DFT results

compound; space group; method; calculated Eg [eV]
MgZrN2; P63/mmc; hybrid DFT (HSE06); 1.1
CaAlB4; Cmmm; DFT (r2SCAN); 0.0
Y2SiO5; C2/c; DD-RSH-CAM with spin-orbit coupling; 8.1
La24ZrTi11O60; Pm; hybrid DFT (HSE06); 5.1
Cu2ZnSnTe3Se; P1; hybrid DFT (HSE06); 0.6
InAsSe; P3m1; hybrid DFT (HSE06); 0.2
ZnWO4; P2/c; hybrid DFT (HSE06); 4.4
GdTa3O9; Pnma; DFT (r2SCAN); 3.3